Calculated properties

Sc2InGaSe6 [P-6m2] was studied in MACE-MPA-0 (machine-learned potential), where its lowest q = 0 optical phonon frequency ν$_{opt}$ (minus sign if imaginary) equals -103.7 cm⁻¹. SnHfO4 [Cmmm] (on the lattice of SnGeO4) was studied in PBE, where its lowest q = 0 optical phonon frequency ν$_{opt}$ (minus sign if imaginary) equals -127.3 cm⁻¹. Within PET-MAD-S 1.6 (machine-learned potential), CuIn2PS2 [I-4m2] is found to have a lowest q = 0 optical phonon frequency ν$_{opt}$ (minus sign if imaginary) of 58.92 cm⁻¹. Within PBEsol, MgZnSeTe [P3m1, #156] is found to have a lowest q = 0 optical phonon frequency ν$_{opt}$ (minus sign if imaginary) of 47.02 cm⁻¹, a ⟨ε$_∞$⟩ of 6.597 and a n$_{avg}$ (long-wavelength limit, mean over directions) of 2.568. Within PBE, In$_2$AlP$_3$ [P3m1, #156] (-1% isotropic strain within the (11-20) plane) is found to have a lowest q = 0 optical phonon frequency ν$_{opt}$ (minus sign if imaginary) of 48.60 cm⁻¹. ordered Sn$_{0.125}$Ge$_{0.125}$Si$_{0.75}$ [P-42m, #111] (under 1.5 GPa) was studied in GFN1-xTB (tight binding), where its lowest q = 0 optical phonon frequency ν$_{opt}$ (minus sign if imaginary) equals 55.49 cm⁻¹. Ba$_2$AgSb [Fm-3m, #225] (+3.38% shear deformation between [110] and [001]) was studied in PET-OMat-S (machine-learned potential), where its lowest q = 0 optical phonon frequency ν$_{opt}$ (minus sign if imaginary) equals 49.49 cm⁻¹. Cu2AlInTe4 [I-4] was studied in PET-OMat-S (machine-learned potential), where its lowest q = 0 optical phonon frequency ν$_{opt}$ (minus sign if imaginary) equals 48.31 cm⁻¹. AgO [P4$_2$/mmc, #131] (-0.75% isotropic strain within the (001) plane) was studied in LDA, where its lowest q = 0 optical phonon frequency ν$_{opt}$ (minus sign if imaginary) equals 118.8 cm⁻¹. Within PET-OMAD-S (machine-learned potential), ordered Zr$_{0.5}$Ti$_{0.5}$Si [Cmmm, #65] is found to have a lowest q = 0 optical phonon frequency ν$_{opt}$ (minus sign if imaginary) of -63.34 cm⁻¹. Within rigid-ion Morse (force field), MgNi2O3 [P-3m1] (-1% biaxial strain in the (0001) plane) is found to have a lowest q = 0 optical phonon frequency ν$_{opt}$ (minus sign if imaginary) of 152.9 cm⁻¹. Ti2GeO6 [C2] was studied in PBE, where its lowest q = 0 optical phonon frequency ν$_{opt}$ (minus sign if imaginary) equals 82.86 cm⁻¹. CuPt-ordered InP$_{0.5}$As$_{0.5}$ (+1% isotropic strain within the (0001) plane) was studied in PBEsol, where its lowest q = 0 optical phonon frequency ν$_{opt}$ (minus sign if imaginary) equals 46.32 cm⁻¹. Within SevenNet-l3i5 (machine-learned potential), Ge$_2$Si [Fm-3m, #225] (keeping the Pt$_2$Si lattice) is found to have a lowest q = 0 optical phonon frequency ν$_{opt}$ (minus sign if imaginary) of 112.6 cm⁻¹. Within PET-OMAD-S+D3(BJ) (machine-learned potential), MoSTe [R3m, #160] (+3% equibiaxial strain in (0001), other strain components zero) is found to have a lowest q = 0 optical phonon frequency ν$_{opt}$ (minus sign if imaginary) of 160.9 cm⁻¹. RbLuAsI [R3m, #160] (under 4 GPa) was studied in PBEsol, where its lowest q = 0 optical phonon frequency ν$_{opt}$ (minus sign if imaginary) equals 75.02 cm⁻¹, its ⟨ε$_∞$⟩ equals 6.947 and its n$_{avg}$ (long-wavelength limit, mean over directions) equals 2.636. Sn2LaNbO6 [C2/m] was studied in MACE-MPA-0 (machine-learned potential), where its lowest q = 0 optical phonon frequency ν$_{opt}$ (minus sign if imaginary) equals -84.80 cm⁻¹. Sr$_2$NF [R-3m, #166] was studied in PBE, where its lowest q = 0 optical phonon frequency ν$_{opt}$ (minus sign if imaginary) equals 102.3 cm⁻¹, its ⟨ε$_∞$⟩ equals 4.657 and its n$_{avg}$ (long-wavelength limit, mean over directions) equals 2.158. Within PBEsol, alpha-cristobalite-like CO$_2$ (-3.6% isotropic strain within the (001) plane) is found to have a lowest q = 0 optical phonon frequency ν$_{opt}$ (minus sign if imaginary) of 187.0 cm⁻¹, a ⟨ε$_∞$⟩ of 3.347 and a n$_{avg}$ (long-wavelength limit, mean over directions) of 1.829. Experimentally, unstrained CO2 (solid, Pa-3) has a refractive index of 1.41 (at 589 nm). InBSbAs [Pmm2] was studied in PBE, where its lowest q = 0 optical phonon frequency ν$_{opt}$ (minus sign if imaginary) equals 39.42 cm⁻¹. Within PET-MAD-S 1.6+D3(BJ) (machine-learned potential), Cs$_2$CdF$_2$Cl$_2$ [P4/mmm, #123] is found to have a lowest q = 0 optical phonon frequency ν$_{opt}$ (minus sign if imaginary) of 46.19 cm⁻¹. Within PET-OMat-S (machine-learned potential), NbCoAl$_2$ [I-4m2, #119] is found to have a lowest q = 0 optical phonon frequency ν$_{opt}$ (minus sign if imaginary) of 134.3 cm⁻¹. Within PBEsol, BaAl$_4$ [I4/mmm, #139] (under 2 GPa) is found to have a lowest q = 0 optical phonon frequency ν$_{opt}$ (minus sign if imaginary) of 82.09 cm⁻¹. potarite (PdHg) (+4.5% isotropic strain within the (001) plane) was studied in PBE, where its lowest q = 0 optical phonon frequency ν$_{opt}$ (minus sign if imaginary) equals 124.3 cm⁻¹.